{"compound": "monoclinic SnLa5", "space_group": "C2/m", "method": "r2SCAN", "volume-normalised absorption cross-section of a small spherical particle in water over 400–700 nm [μm²/μm³]": 16, "volume-normalised absorption cross-section of a small spherical particle in water over 700–1350 nm [μm²/μm³]": 3.8}
{"compound": "YAu4ZnAl2", "space_group": "R-3m", "method": "r2SCAN", "interband part of Im ε(ω) at a photon energy of 0.5 eV": 86, "interband part of Im ε(ω) at a photon energy of 0.75 eV": 63, "interband part of Im ε(ω) at a photon energy of 1 eV": 45, "interband part of Im ε(ω) at a photon energy of 1.25 eV": 34, "interband part of Im ε(ω) at a photon energy of 1.5 eV": 21, "interband part of Im ε(ω) at a photon energy of 2 eV": 14}
{"compound": "orthorhombic AuPt2Y3", "space_group": "Cmmm", "method": "r2SCAN", "ε_1 at 633 nm": -1.7, "ε_2 at 633 nm": 7.7}
{"compound": "triclinic C20H18O8", "space_group": "P-1", "method": "r2SCAN+rVV10", "calculated band gap E_g [eV]": 0.8}
{"compound": "tetragonal Au2BaS2", "space_group": "I4_1/amd", "method": "r2SCAN+rVV10 shifted to the HSE06 gap", "long-wavelength refractive index": 2.45, "high-frequency dielectric constant": 6.00, "refractive index at 589 nm": 2.62, "static electronic birefringence": 0.067, "birefringence (λ = 589 nm)": 0.093, "direct absorption onset at α = 1 μm⁻¹ [eV]": 2.54}
{"compound": "Sc2Pd3Ga2", "space_group": "C2/m", "method": "r2SCAN", "occupation n_3d per Sc atom": 1.7, "mean energy of the filled scandium 3d states measured from the Fermi level [eV]": -2.28, "occupation n_4d per Pd atom": 9.3, "mean energy of the filled palladium 4d states measured from the Fermi level [eV]": -3.59, "occupation n_4s per Ga atom": 1.1, "mean energy of the filled gallium 4s states measured from the Fermi level [eV]": -6.97}
{"compound": "YPt8", "space_group": "I4/mmm", "method": "r2SCAN", "volume [A^3/atom]": 16}
{"compound": "tetragonal CrSrHO2", "space_group": "P4/mmm", "method": "r2SCAN", "principal component of the electric field gradient at the strontium site [×10²¹ V/m²]": -4.72, "(V_xx − V_yy)/V_zz at the Sr site": 0.00, "magnitude of the Sr quadrupole coupling constant [MHz]": 34.8, "highest NQR transition frequency for Sr [MHz]": 5.80, "principal component of the electric field gradient at the chromium site [×10²¹ V/m²]": 6.54, "(V_xx − V_yy)/V_zz at the Cr site": 0.00}
{"compound": "orthorhombic ReV2Si", "space_group": "Ama2", "method": "r2SCAN", "electronic density of states at the Fermi level N(E_F) [per eV per atom]": 0.50}
{"compound": "PtAg8Au2", "space_group": "Immm", "method": "r2SCAN", "unscreened Drude plasma energy [eV]": 6.31, "unscreened plasma energy (minimum over polarisation directions) [eV]": 5.83, "−Re(ε)/Im(ε) at a wavelength of 633 nm": 1.2, "α_s (opaque sample) [%]": 24, "visible light transmission (VLT) through a 10 nm film [%]": 39, "hyperbolic bandwidth [eV]": 0.00}
{"compound": "trigonal Sn2Zr3HfN2", "space_group": "P3m1", "method": "r2SCAN", "electronic density of states at the Fermi level N(E_F) [per eV per atom]": 0.42}
{"compound": "hexagonal cerium bromide (CeBr3)", "space_group": "P6_3/m", "method": "r2SCAN+U", "hole effective mass along [001] [mₑ]": 9.9}
{"compound": "monoclinic Ca3PBr3", "space_group": "P2_1/m", "method": "r2SCAN+rVV10", "effective mass of electrons along the crystallographic b axis [mₑ]": 0.34, "effective electron mass in the a direction [mₑ]": 0.39, "out-of-plane (⊥ ab) electron effective mass m* [mₑ]": 18}
{"compound": "tetragonal In2Sr5Ge", "space_group": "I4/mcm", "method": "r2SCAN", "indium site moment [Bohr magnetons]": 0.06}
{"compound": "tetragonal In2NiMg2", "space_group": "I4_1/amd", "method": "r2SCAN", "electronic density of states at the Fermi level N(E_F) [per eV per atom]": 0.44}
{"compound": "ZrPd3In2", "space_group": "P-3m1", "method": "r2SCAN", "ε_1 at 633 nm": -0.34, "ε_2 at 633 nm": 14}